First-principles data

| Formula | Symmetry | System | Method | Result |
|---|---|---|---|---|
| triclinic Ca4MnCoTa2O12 | P-1 | - | GGA-PBEsol | near-Fermi-level density of states (DOS, window half-width ≈ 0.4 eV) 0.164 states/eV per atom; spin polarization around the Fermi energy 48.56 %; largest on-site spin moment 3.084 Bohr magnetons |
| tetragonal Ba2ZrRuO6 | I4/mmm | - | GGA-PBEsol | near-Fermi-level density of states (DOS, window half-width ≈ 0.4 eV) 0.297 states/eV per atom; spin polarization around the Fermi energy -56.82 %; largest on-site spin moment 1.175 Bohr magnetons |
| tetragonal Zr5Ti2N7 | I4/mmm | point defect Nb_Ti, 25% Nb doping | GGA-PBEsol | near-Fermi-level density of states (DOS, window half-width ≈ 0.4 eV) 0.383 states/eV per atom |
| monoclinic tungsten diphosphide | C2/m | point defect Sn_W, on 1 of 12 sublattice sites | r²SCAN | near-Fermi-level density of states (DOS, window half-width ≈ 0.4 eV) 0.328 states/eV per atom |